First-principles data

isomerization of the cyclic adsorbate cyclo[C(C)CCHCHCH]* to ring-opened CCHCHCHCC* on Ru(0001) was studied in RPBE//rev-vdW-DF2 (remark: not checked against measurements), where its ΔrE for separately adsorbed species equals -0.47 eV.
SiSiSi(ads) → Si2(ads) + Si(ads) on the Mo(321) surface was studied in RPBE//rev-vdW-DF2 (remark: not checked against measurements; an adsorbate's atoms are at most weakly bonded to each other), where its ΔrE for separately adsorbed species equals -0.10 eV.
Within ωB97M-V//r2SCAN+rVV10, the reaction OH* + toluidine → C7H8N* + H2O (toluidine = p-toluidine) on amorphous SiO2 with 4.1×10¹⁴ OH/cm² (1.45 nm² surface unit cell) (remark: not checked against measurements; one patch of a glass that a learned potential made; the slab has a lower form) is found to have an energy of the adsorbed products relative to the separated reactants of -0.52 eV, an overall reaction energy, separated reactants to separated products of -0.03 eV and a desorption energy of the gaseous by-product of 0.49 eV.